compound & system & theory & remark & result \\
\hline
amorphous InGaZnO4 (cooled at 3 K/ps) & O atom (bonded to 1 In, 2 Ga and 1 Zn at 1.84 to 2.43 Å), defect-free, quenched sample 4 & r²SCAN & such values missed their lab check; a learned potential made the glass & ¹⁷O quadrupolar coupling constant C_Q 3.52 MHz; EFG asymmetry parameter η 0.40 \\
amorphous Ga2O3 & O atom (bonded to 3 Ga; 2.44 Å from the defect) at interstitial H (charge -1; as a hydroxyl; nearest metals Ga at 2.5 Å, Ga at 2.6 Å, Ga at 2.6 Å, Ga at 2.7 Å and Ga at 3.0 Å) & LAK on r2SCAN geometries & such values missed their lab check; a learned potential made the glass; metals trap two of the electrons, and in HSE06 such forms are almost never as stable as charge +1 & ¹⁷O quadrupolar coupling constant C_Q 4.55 MHz \\
amorphous In-Ga-Zn oxide (In:Ga:Zn = 2:2:1) & O atom (bonded to 1 In, 1 Ga and 2 Zn at 1.93 to 2.15 Å), defect-free, quenched sample 5 & r2SCAN with semicore states & such values missed their lab check; a learned potential made the glass & ¹⁷O quadrupolar coupling constant C_Q -1.61 MHz \\
a-In$_{2}$O$_{3}$ & O atom (bonded to 3 In; to 4 In without the defect; 3.65 Å from the defect) at an O vacancy (charge 0; the missing O was bonded to 3 In; nearest metals In at 1.5 Å, In at 2.0 Å, In at 2.3 Å, In at 3.4 Å and In at 3.6 Å) & HSE06 on r2SCAN geometries & such values missed their lab check; a learned potential made the glass; it may ionize in a larger cell & ¹⁷O quadrupolar coupling constant C_Q 4.07 MHz \\